Calculated properties

Q: What does r2SCAN with HSE06 band edges give for a vanadium-for-Zn substitution in rhombohedral indium gallium zinc oxide [R3m, #160] (remark: less sure for a partly filled d or f shell; the host's gap may be too narrow; this method missed its lab check)?
A: The trap level Et − Ev (2+/+) is 2.29 eV and the trap depth Ec − Et (2+/+) is 0.74 eV.

Q: What does HSE06 hybrid DFT give for Zr adsorbed on free-standing monolayer 1T-ZrS2 (remark: such values missed their lab check)?
A: The trap level Et − Ev (2+/+) is 1.03 eV, the trap depth Ec − Et (2+/+) is 1.03 eV, the (+2/+1) charge transition level relative to the vacuum level is -6.08 eV, the trap level Et − Ev (+/0) is 1.42 eV, the donor ionization energy (+/0) is 0.63 eV and the (+1/0) charge transition level relative to the vacuum level is -5.69 eV.

Task: estimate the rev-vdW-DF2 result for Zr on W's site beside a vacancy of S in free-standing monolayer 2H-WS2 (remark: such values missed their lab check).
Answer: acceptor ionization energy (0/−) 0.60 eV, trap depth Ec − Et (0/−) 1.26 eV, (0/-1) charge transition level relative to the vacuum level -5.33 eV, trap level Et − Ev (−/2−) 1.60 eV, trap depth Ec − Et (−/2−) 0.26 eV and (-1/-2) charge transition level relative to the vacuum level -4.33 eV

Task: estimate the r2SCAN meta-GGA result for Sb on N's site in beta-Si3N4 [P63/m] (in its lowest form at each charge) (remark: not checked against measurements).
Answer: trap level Et − Ev (0/2−) 4.06 eV, d(ET − EV)/dp, 0/-2 level -3 meV/GPa and pressure dependence of the (0/-2) level depth below EC, d(EC − ET)/dP 17 meV/GPa